Calculated properties

| Formula | Symmetry | System | Functional | Remark | Result |
|---|---|---|---|---|---|
| cubic KBaHgAs | F-43m, cubic | - | PET-OMAD-S (machine-learned potential) | without LO-TO splitting | highest-frequency Γ mode without LO–TO splitting 130 cm⁻¹ |
| tetragonal CuAuIn2Te4 | I-4, tetragonal | - | WC | - | calculated bandgap energy 0.00 eV |
| rhombohedral CuGePSe | R3m, rhombohedral | on the lattice of CuGePS | PBEsol | - | lowest ω_opt(Γ) (< 0 if imaginary) 44.84 cm⁻¹ |
| tetragonal HfNb2N | P4/nmm, tetragonal | +3% biaxial strain in the (001) plane | PBEsol | - | total energy per atom referenced to zero strain 23.81 meV per atom; average in-plane stress (σ_xx + σ_yy)/2 (tensile > 0) 8.324 GPa |
| trigonal W2CuCS2 | P3m1, trigonal | - | HSE12s | - | average DOS within approximately ±0.2 eV of the Fermi level 0.403 states/eV per atom |
| Ru2C | Pnnm | - | PBEsol | - | average DOS within approximately ±0.4 eV of the Fermi level 0.938 states/eV per atom |
| AgCuZnSiTe2Se2 | P1 | - | rev-vdW-DF2 | - | calculated bandgap energy 0.54 eV |
| tetragonal HgInAlTe4 | I-4, tetragonal | - | PET-MAD-S 1.6 (machine-learned potential) | - | c44 23.26 GPa; Poisson's ratio (Hill) 0.268; isotropic aggregate V_P 2.830 km/s; polycrystalline transverse sound velocity 1.593 km/s; elastic Debye temperature θ_D 161.5 K |
| tetragonal TiAu2 | I4/mmm, tetragonal | +2.4% biaxial strain in the (100) plane | r²SCAN | without LO-TO splitting | highest-frequency Γ mode without LO–TO splitting 206 cm⁻¹ |
| orthorhombic Ba2Mg2CuAg | Imma, orthorhombic | - | HSE12s | - | average DOS within approximately ±0.4 eV of the Fermi level 0.696 states/eV per atom; mixing energy relative to BaMgCu and BaMgAg in the P4/nmm structure 3.743 meV per atom |
| BaCaSnF8 | Cm | - | PBEsol | - | polycrystalline transverse sound velocity 1.939 km/s; elastic Debye temperature θ_D 258.5 K |
| tetragonal Sr2BaAl | P4mm, tetragonal | - | PBEsol | without LO-TO splitting | highest-frequency Γ mode without LO–TO splitting 178 cm⁻¹ |